First-principles data

With DFT-r2SCAN, we obtain for Nb3Rh3Pd2 (Immm) a mean Bader atomic volume of niobium of 13.2 Å³, a mean Bader atomic volume of rhodium of 17.0 Å³ and a mean Bader atomic volume of palladium of 16.0 Å³.
With r²SCAN+rVV10, we obtain for C16H15NO3 (P-1) a mean Bader atomic volume of carbon of 10.1 Å³, a mean Bader atomic volume of hydrogen of 6.3 Å³, a mean Bader atomic volume of oxygen of 14.6 Å³ and a mean Bader atomic volume of nitrogen of 16.5 Å³.
Calculations on InICl2 (P-1) with r²SCAN+rVV10 yield a mean Bader atomic volume of indium of 14.9 Å³, a mean Bader atomic volume of iodine of 45.7 Å³ and a mean Bader atomic volume of chlorine of 31.8 Å³.
Calculations on MnBO3 (P-1) with r²SCAN+U yield a mean Bader atomic volume of manganese of 8.0 Å³, a mean Bader atomic volume of boron of 1.5 Å³ and a mean Bader atomic volume of oxygen of 12.1 Å³.
With r²SCAN+rVV10, we obtain for C22H24N2O6 (P-1) a mean Bader atomic volume of carbon of 7.7 Å³, a mean Bader atomic volume of hydrogen of 6.0 Å³, a mean Bader atomic volume of oxygen of 16.9 Å³ and a mean Bader atomic volume of nitrogen of 11.4 Å³.
Calculations on Rb3Sn2I5Cl2 (I4/mmm) with r²SCAN+rVV10 yield a mean Bader atomic volume of rubidium of 33.4 Å³, a mean Bader atomic volume of tin of 23.0 Å³, a mean Bader atomic volume of iodine of 54.1 Å³ and a mean Bader atomic volume of chlorine of 40.6 Å³.
With DFT-r2SCAN, we obtain for Sc4Mo2Ge3C3 (C2/c) a mean Bader atomic volume of scandium of 10.2 Å³, a mean Bader atomic volume of molybdenum of 14.4 Å³, a mean Bader atomic volume of germanium of 23.1 Å³ and a mean Bader atomic volume of carbon of 13.5 Å³.
With DFT-r2SCAN, we obtain for EuHAsO4 (P2/c) a mean Bader atomic volume of europium of 18.9 Å³, a mean Bader atomic volume of hydrogen of 1.1 Å³, a mean Bader atomic volume of arsenic of 7.4 Å³ and a mean Bader atomic volume of oxygen of 14.8 Å³.
Calculations on MoRh4Zn3 (P4/mmm) with DFT-r2SCAN yield a mean Bader atomic volume of molybdenum of 12.8 Å³, a mean Bader atomic volume of rhodium of 16.2 Å³ and a mean Bader atomic volume of zinc of 10.7 Å³.
Calculations on CaNiGaSi (R3m) with DFT-r2SCAN yield a mean Bader atomic volume of calcium of 14.6 Å³, a mean Bader atomic volume of nickel of 17.3 Å³, a mean Bader atomic volume of gallium of 22.0 Å³ and a mean Bader atomic volume of silicon of 19.7 Å³.
Calculations on Sc3MgGa12 (P4/mmm) with DFT-r2SCAN yield a mean Bader atomic volume of scandium of 11.3 Å³, a mean Bader atomic volume of magnesium of 5.9 Å³ and a mean Bader atomic volume of gallium of 19.5 Å³.
With DFT-r2SCAN, we obtain for Sr4Ca4Mg (I4/mmm) a mean Bader atomic volume of strontium of 33.5 Å³, a mean Bader atomic volume of calcium of 51.4 Å³ and a mean Bader atomic volume of magnesium of 72.6 Å³.